Calculated properties

When BAs (F-43m) with 3.12% of the B atoms replaced by Sn (1.1×10²¹ cm⁻³) (periodic neutral impurities, r2SCAN lattice of the undoped host, spin-orbit coupling neglected) is calculated with HSE06 on r2SCAN geometries (remark: this method missed its lab check), the calculated change in the band gap (undoped host with as many electrons in jellium) is -0.030 eV, the optical effective mass (undoped host with as many electrons in jellium) is 0.366 m_e and the unscreened plasma energy (undoped host with as many electrons in jellium) is 2.07 eV. We ran r2SCAN on 3C-SiC (F-43m) with Se on 1.56% of the C sites (7.6×10²⁰ cm⁻³) (periodic array of neutral dopants, at the undoped r2SCAN lattice, no spin-orbit coupling) (remark: the same calculation in HSE06 missed its lab check) and found that its calculated change in the band gap (undoped host with as many electrons in jellium) is -0.013 eV, its optical effective mass (undoped host with as many electrons in jellium) is 0.371 m_e and its unscreened plasma energy (undoped host with as many electrons in jellium) is 2.37 eV.